Simulation summary

1. layered hexagonal (held flat) Al0.67Sc0.33N with B on 8.33% of the cation sites, stress-free, one quasi-random Al28Sc16B4N48 cell: r2SCAN (remark: not checked against measurements) total energy difference with respect to the wurtzite phase 146.1 meV per formula unit
2. zinc blende AlN, stress-free: HSE06 on r2SCAN+rVV10 geometries (remark: not checked against measurements) total energy difference with respect to the wurtzite phase 52.3 meV per formula unit
3. silicon-doped, cation-deficient GaN, hexagonal BN-like polymorph with planarity enforced, 12.5% dopant and 4.17% compensating vacancies on cation sites, stress-free, one quasi-random Ga40Si6N48 cell: HSE06 on r2SCAN+rVV10 geometries (remark: not checked against measurements) total energy difference with respect to the wurtzite phase 434.0 meV per formula unit
4. ytterbium-doped zinc blende GaN, 4.17 at.% on the cation sublattice, stress-free, one quasi-random Ga46Yb2N48 cell: HSE06 on r2SCAN+rVV10 geometries (remark: not checked against measurements) total energy difference with respect to the wurtzite phase 24.7 meV per formula unit